DFT results

orthorhombic Mn2B (space group Fddd), (115) surface | r2SCAN meta-GGA | surface energy per unit area 2.8 J/m²
W18MoNS34 (space group P3m1) | r2SCAN+rVV10 (remark: the magnetic order is undecided) | net spin moment 0.1 μB per atom
CuMg8Hg6MoTe16 (space group Cm) | r2SCAN+rVV10 (remark: the magnetic order is undecided) | net spin moment 0.1 μB per atom
Mg2SnSiAs4 (space group I-4) | HSE06 hybrid DFT | theoretical direct band gap 1.89 eV
perovskite CaRhO3 | r2SCAN meta-GGA | bulk modulus B 185 GPa
Re2O5 (space group C2/c), non-spin-polarized | r2SCAN meta-GGA | density 9.66 g cm⁻³ | cohesive energy Ec 5.84 eV per atom | total density of states (TDOS) at EF 0.244 per eV per atom; vs expt.: Re2O5 (tetragonal): density 7 g/cm³
Mn3N4 (space group Pnma) | r2SCAN meta-GGA | density 5.49 g cm⁻³ | signed distance to the hull of all other phases (positive above) 185 meV/atom | cohesive energy Ec 4.44 eV per atom | total density of states (TDOS) at EF 0.19 per eV per atom
Al2Rh4O9 (space group P-3c1), (01-11) slab | r2SCAN meta-GGA (remark: may be polar) | surface energy per unit area 2.0 J/m²
Sr2Hf6N9 (space group P-31m) | r2SCAN meta-GGA | volume 14 Å3/atom
Hg3ZnSe4 (space group I-42m) | HSE06 hybrid DFT | theoretical direct band gap 0.39 eV | theoretical band gap including spin-orbit coupling 0.26 eV
Sr3As2S6 (space group C2/c) | r2SCAN, without spin-orbit coupling, averaged at 300 K, over all directions | direction-averaged hole mass 0.74 mₑ
ScB3O6 (space group P63/m) | r2SCAN meta-GGA | theoretical energy gap 4.4 eV
LiCrSiO4 (space group Imma) | r2SCAN+U | net spin moment 0.0 μB per atom
dhcp La (space group P63/mmc) | r2SCAN meta-GGA | bulk modulus B 23 GPa; vs expt.: bulk modulus 24.3 GPa (dhcp)
La4CuAl3O12 (space group R-3c) | r2SCAN meta-GGA | bulk modulus B 193 GPa
Y4C3 (space group I-43d), (100) surface, atoms: as cut | r2SCAN+rVV10 | VBM depth below vacuum (semi-local functional) 3.78 eV | electron affinity (semilocal DFT) 3.06 eV